Calculated properties

When perovskite CaTiO₃ with 1 In and 1 Ta both substituting for Ti per 8 formula units (lowest-energy configuration found, zero stress, space group P1, pseudocubic axes with a ≤ b ≤ c) is calculated with DFT (LDA) (remark: the same calculation in r2SCAN+rVV10 missed its lab check; the cell is polar, so this may be a frozen ferroelectric's response), the soft-mode frequency along a is 87 cm-1, the soft-mode frequency along b is 63 cm-1, the soft-mode frequency along c is 110 cm-1, the soft-mode share of the ionic permittivity along a is 0.25, the soft-mode share of the ionic permittivity along b is 0.21 and the soft-mode share of the ionic permittivity along c is 0.15.
When (Bi, Ta) co-doped anatase TiO₂ (1 Bi_Ti + 1 Ta_Ti in 16 f.u.) (lowest-energy configuration found, zero stress, space group P1, axes of the ideal anatase cell with a ≤ b) is calculated with DFT (LDA) (remark: the same calculation in r2SCAN+rVV10 missed its lab check; the cell is polar, so this may be a frozen ferroelectric's response), the soft-mode frequency along a is 251 cm-1, the soft-mode frequency along b is 41 cm-1, the soft-mode frequency along c is 306 cm-1, the soft-mode share of the ionic permittivity along a is 0.14, the soft-mode share of the ionic permittivity along b is 0.17 and the soft-mode share of the ionic permittivity along c is 0.24.
When Ruddlesden-Popper Sr2HfO4 ((001) film at 0% biaxial strain, space group P42/ncm, the ideal Ruddlesden-Popper cell's axes a ≤ b) is calculated with DFT (LDA) (remark: the same calculation in r2SCAN+rVV10 missed its lab check; r2SCAN+rVV10 missed a lab check of how strain shifts anatase's soft mode), the soft-mode frequency along a is 137 cm-1, the soft-mode frequency along b is 137 cm-1, the soft-mode share of the ionic permittivity along a is 0.10 and the soft-mode share of the ionic permittivity along b is 0.10.
When perovskite CaTiO3 with 1 Na for Ca and 1 F for O in 8 formula units (lowest arrangement found, stress-free, space group Pm, pseudocubic axes a ≤ b ≤ c) is calculated with r2SCAN+rVV10 (remark: this method missed its lab check; the perovskite cell's tilts and polarity may come from its cation order; the cell is polar, so this may be a frozen ferroelectric's response; its force constants are noisier than usual), the soft-mode frequency along a is 87 cm-1, the soft-mode frequency along b is 62 cm-1, the soft-mode frequency along c is 140 cm-1, the soft-mode share of the ionic permittivity along a is 0.71, the soft-mode share of the ionic permittivity along b is 0.16 and the soft-mode share of the ionic permittivity along c is 0.21.
When a (110)-stacked superlattice of perovskite-structured SrTiO₃ and CaTiO₃ (1 and 3 cation planes in turn, stress-free, space group Pcc2, pseudocubic axes a ≤ b) is calculated with DFT (LDA) (remark: the same calculation in r2SCAN+rVV10 missed its lab check; the cell is polar, so this may be a frozen ferroelectric's response; omits the quantum motion that keeps real SrTiO3 non-polar), the soft-mode frequency along a is 87 cm-1, the soft-mode frequency along b is 87 cm-1, the soft-mode frequency along c is 95 cm-1, the soft-mode share of the ionic permittivity along a is 0.13, the soft-mode share of the ionic permittivity along b is 0.13 and the soft-mode share of the ionic permittivity along c is 0.38.
We ran DFT-PBEsol on perovskite CaTiO₃ with 1 Zn and 2 Nb both substituting for Ti per 8 formula units (lowest-energy configuration found, zero stress, space group P1, pseudocubic axes with a ≤ b ≤ c) (remark: the same calculation in r2SCAN+rVV10 missed its lab check; the cell is polar, so this may be a frozen ferroelectric's response) and found that its soft-mode frequency along a is 74 cm-1, its soft-mode frequency along b is 58 cm-1, its soft-mode frequency along c is 58 cm-1, its soft-mode share of the ionic permittivity along a is 0.17, its soft-mode share of the ionic permittivity along b is 0.32 and its soft-mode share of the ionic permittivity along c is 0.29.
We ran DFT-PBEsol on perovskite BaTiO3 with 1 Zn for Ti and 2 Nb for Ti in 8 formula units (lowest arrangement found, stress-free, space group Cm, pseudocubic axes a ≤ b ≤ c) (remark: the same calculation in r2SCAN+rVV10 missed its lab check; the cell is polar, so this may be a frozen ferroelectric's response) and found that its soft-mode frequency along a is 93 cm-1, its soft-mode frequency along b is 126 cm-1, its soft-mode frequency along c is 126 cm-1, its soft-mode share of the ionic permittivity along a is 0.27, its soft-mode share of the ionic permittivity along b is 0.17 and its soft-mode share of the ionic permittivity along c is 0.17.
We ran DFT-PBEsol on anatase TiO2 with 2 Y for Ti and 1 W for Ti in 16 formula units (lowest arrangement found, stress-free, space group P1, the ideal anatase cell's axes a ≤ b) (remark: the same calculation in r2SCAN+rVV10 missed its lab check; the cell is polar, so this may be a frozen ferroelectric's response) and found that its soft-mode frequency along a is 237 cm-1, its soft-mode frequency along b is 237 cm-1, its soft-mode frequency along c is 294 cm-1, its soft-mode share of the ionic permittivity along a is 0.11, its soft-mode share of the ionic permittivity along b is 0.30 and its soft-mode share of the ionic permittivity along c is 0.11.
We ran DFT (LDA) on rock-salt MgO co-substituted with 2 Li at Mg sites and 2 F at O sites in 16 formula units (lowest arrangement found, stress-free, space group Fmmm, pseudocubic axes a ≤ b ≤ c) (remark: the same calculation in r2SCAN+rVV10 missed its lab check) and found that its soft-mode frequency along a is 293 cm-1, its soft-mode frequency along b is 429 cm-1, its soft-mode frequency along c is 429 cm-1, its soft-mode share of the ionic permittivity along a is 0.20, its soft-mode share of the ionic permittivity along b is 0.24 and its soft-mode share of the ionic permittivity along c is 0.24.
When perovskite BaZrO3 with 1 Mg for Zr and 2 Ta for Zr in 8 formula units (lowest arrangement found, stress-free, space group P4/m, pseudocubic axes a ≤ b ≤ c) is calculated with DFT (LDA) (remark: the same calculation in r2SCAN+rVV10 missed its lab check), the soft-mode frequency along a is 79 cm-1, the soft-mode frequency along b is 79 cm-1, the soft-mode frequency along c is 119 cm-1, the soft-mode share of the ionic permittivity along a is 0.14, the soft-mode share of the ionic permittivity along b is 0.14 and the soft-mode share of the ionic permittivity along c is 0.30.
We ran DFT (LDA) on Ge-alloyed BaZrO₃ perovskite with 1 Ge on the Zr sublattice per 8 formula units (relaxed to zero stress, C2/m symmetry, referred to the pseudocubic cell with a ≤ b ≤ c) (remark: the same calculation in r2SCAN+rVV10 missed its lab check; its symmetry isn't settled) and found that its soft-mode frequency along a is 118 cm-1, its soft-mode frequency along b is 118 cm-1, its soft-mode frequency along c is 118 cm-1, its soft-mode share of the ionic permittivity along a is 0.31, its soft-mode share of the ionic permittivity along b is 0.21 and its soft-mode share of the ionic permittivity along c is 0.21.
We ran r2SCAN+rVV10 on a perovskite cell of 8 BaTiO₃ units with co-substitution of 2 Ba by La and 2 Ti by Sc (Cm structure, one quasi-random supercell, no external stress, pseudo-cubic axes a, b, c from shortest to longest) (remark: this method missed its lab check; the cell is polar, so this may be a frozen ferroelectric's response) and found that its soft-mode frequency along a is 152 cm-1, its soft-mode frequency along b is 152 cm-1, its soft-mode frequency along c is 71 cm-1, its soft-mode share of the ionic permittivity along a is 0.13, its soft-mode share of the ionic permittivity along b is 0.13 and its soft-mode share of the ionic permittivity along c is 0.26.
When a perovskite cell of 8 SrTiO₃ units with co-substitution of 6 Sr by Ca and 6 Ti by Hf (single stress-free SQS cell, P1, axes a_pc ≤ b_pc ≤ c_pc) is calculated with DFT (LDA) (remark: the same calculation in r2SCAN+rVV10 missed its lab check; the perovskite cell's tilts and polarity may come from its cation order; the cell is polar, so this may be a frozen ferroelectric's response; omits the quantum motion that keeps real SrTiO3 non-polar), the soft-mode frequency along a is 67 cm-1, the soft-mode frequency along b is 191 cm-1, the soft-mode frequency along c is 189 cm-1, the soft-mode share of the ionic permittivity along a is 0.18, the soft-mode share of the ionic permittivity along b is 0.13 and the soft-mode share of the ionic permittivity along c is 0.07.
When TiO₂ in the rutile structure with Sc on 1 of the Ti sites and Li on 1 of the interstitial sites in 16 formula units (minimum-energy configuration among those examined, no residual stress, sp. gr. P1, rutile parent-cell axes (a ≤ b)) is calculated with DFT-PBEsol (remark: the same calculation in r2SCAN+rVV10 missed its lab check; the rutile cell can't hold a distortion that may lower it; the cell is polar, so this may be a frozen ferroelectric's response; undoped rutile TiO2 comes out much too soft), the soft-mode frequency along a is 57 cm-1, the soft-mode frequency along b is 57 cm-1, the soft-mode frequency along c is 60 cm-1, the soft-mode share of the ionic permittivity along a is 0.27, the soft-mode share of the ionic permittivity along b is 0.16 and the soft-mode share of the ionic permittivity along c is 0.20.
When rocksalt MgO with 4 Mg replaced by Ba in a supercell of 16 formula units (single stress-free SQS cell, P1, axes a_pc ≤ b_pc ≤ c_pc) is calculated with r2SCAN+rVV10 (remark: this method missed its lab check; the rock-salt cell is probably only metastable; the rock-salt cell is partly reconstructed), the soft-mode frequency along a is 68 cm-1, the soft-mode frequency along b is 97 cm-1, the soft-mode frequency along c is 138 cm-1, the soft-mode share of the ionic permittivity along a is 0.16 and the soft-mode share of the ionic permittivity along c is 0.14.
When perovskite CaTiO₃ with 1 Bi and 1 Li both substituting for Ca per 8 formula units (lowest-energy ordering sampled, stress-free Pm structure, pseudocubic axes labeled so that a ≤ b ≤ c) is calculated with DFT (LDA) (remark: the same calculation in r2SCAN+rVV10 missed its lab check; the perovskite cell's tilts and polarity may come from its cation order; the cell is polar, so this may be a frozen ferroelectric's response), the soft-mode frequency along a is 72 cm-1, the soft-mode frequency along b is 123 cm-1, the soft-mode frequency along c is 210 cm-1, the soft-mode share of the ionic permittivity along a is 0.16, the soft-mode share of the ionic permittivity along b is 0.40 and the soft-mode share of the ionic permittivity along c is 0.24.
We ran DFT (LDA) on a perovskite cell of 8 CaTiO₃ units with co-substitution of 1 Ca by Bi and 1 Ti by Sc (single stress-free SQS cell, P1, axes a_pc ≤ b_pc ≤ c_pc) (remark: the same calculation in r2SCAN+rVV10 missed its lab check; the perovskite cell's tilts and polarity may come from its cation order; functionals disagree on how polar it is; the cell is polar, so this may be a frozen ferroelectric's response) and found that its soft-mode frequency along a is 81 cm-1, its soft-mode frequency along b is 60 cm-1, its soft-mode frequency along c is 60 cm-1, its soft-mode share of the ionic permittivity along a is 0.31, its soft-mode share of the ionic permittivity along b is 0.12 and its soft-mode share of the ionic permittivity along c is 0.12.
We ran r2SCAN+rVV10 on perovskite BaZrO₃ with 1 La and 1 Li both substituting for Ba per 8 formula units (lowest-energy ordering sampled, stress-free Pm structure, pseudocubic axes labeled so that a ≤ b ≤ c) (remark: this method missed its lab check; the cell is polar, so this may be a frozen ferroelectric's response) and found that its soft-mode frequency along a is 38 cm-1, its soft-mode frequency along b is 123 cm-1, its soft-mode frequency along c is 38 cm-1, its soft-mode share of the ionic permittivity along a is 0.48, its soft-mode share of the ionic permittivity along b is 0.10 and its soft-mode share of the ionic permittivity along c is 0.55.
When rutile TiO2 with 2 Sc for Ti and 1 O vacancy in 16 formula units (lowest arrangement found, stress-free, space group P1, the ideal rutile cell's axes a ≤ b) is calculated with DFT (LDA) (remark: the same calculation in r2SCAN+rVV10 missed its lab check; the rutile cell can't hold a distortion that may lower it; the cell is polar, so this may be a frozen ferroelectric's response; undoped rutile TiO2 comes out much too soft), the soft-mode frequency along a is 206 cm-1 and the soft-mode share of the ionic permittivity along a is 0.28.
We ran r2SCAN+rVV10 on perovskite BaTiO₃ with 1 Al and 1 Nb both substituting for Ti per 8 formula units (lowest-energy configuration found, zero stress, space group Cm, pseudocubic axes with a ≤ b ≤ c) (remark: this method missed its lab check; the cell is polar, so this may be a frozen ferroelectric's response) and found that its soft-mode frequency along a is 129 cm-1, its soft-mode frequency along b is 129 cm-1, its soft-mode frequency along c is 176 cm-1, its soft-mode share of the ionic permittivity along a is 0.13, its soft-mode share of the ionic permittivity along b is 0.13 and its soft-mode share of the ionic permittivity along c is 0.16.